Computed values

formula & case & method & remark & result \\
\hline
gaseous TaEtCl3 & name: trichloro(ethyl)tantalum & r²SCAN-D4//ωB97X-D3(BJ) & not checked against measurements; a ground state's spin is unsure & EA (adiabatic) 1.28 eV; first VDE of the corresponding monoanion 1.73 eV \\
gaseous (CH3)2CHNHC(CH3)2 & - & ωB97M-V//ωB97X-D3(BJ) & not checked against measurements; the ion is at best metastable & EA (adiabatic) -0.17 eV \\
gaseous C2H & name: ethynyl radical & r²SCAN-D4//ωB97X-D3(BJ) & this method's mean absolute error is over its lab check's limit & EA (adiabatic) 2.87 eV \\
gaseous CH2CFCH2 & - & ωB97M-V//ωB97X-D3(BJ) & not checked against measurements & EA (adiabatic) 0.89 eV \\
gaseous Fe(CO)2(CNMe) & name: dicarbonyl(methyl isocyanide)iron & ωB97M-V//ωB97X-D3(BJ) & not checked against measurements; a ground state's spin is unsure; spin-contaminated & EA (adiabatic) 1.01 eV \\
gaseous CrO2Me2 & name: dimethyldioxochromium & CCSD(T)//ωB97X-D3(BJ) & not checked against measurements & EA (adiabatic) 2.42 eV \\
gaseous AcOnBu & name: butyl acetate & ωB97M-V//ωB97X-D3(BJ) & not checked against measurements; the ion is at best metastable & AEA to a weakly bound anionic complex of fragments -0.24 eV \\
gaseous C2F5CH=CH2 & name: 3,3,4,4,4-pentafluoro-1-butene & r²SCAN-D4//ωB97X-D3(BJ) & not checked against measurements; the ion is at best metastable; a dipole-bound anion wouldn't show in this basis & electron affinity (adiabatic, anion much stretched) 0.19 eV \\
gaseous SnMe3(NMe2) & name: (dimethylamido)trimethyltin & PBE0-D3(BJ)//ωB97X-D3(BJ) & not checked against measurements; the ion is at best metastable & EA (adiabatic) -0.42 eV; first VDE of the corresponding monoanion 0.95 eV \\
gaseous SiMe3Br & name: bromotrimethylsilane & CCSD(T)//ωB97X-D3(BJ) & not checked against measurements; the ion is at best metastable & AEA to a weakly bound anionic complex of fragments -0.59 eV; VDE (anion optimizes to a loose complex of fragments) 3.49 eV \\
gaseous tfac & name: the neutral radical of the trifluoroacetylacetonato ligand & ωB97M-V//ωB97X-D3(BJ) & - & EA (adiabatic) 3.43 eV \\
gaseous CH2=CHCN & name: acrylonitrile & CCSD(T)//ωB97X-D3(BJ) & more diffuse functions might bind the anion more; the ion is at best metastable; a dipole-bound anion wouldn't show in this basis & EA (adiabatic) -0.15 eV \\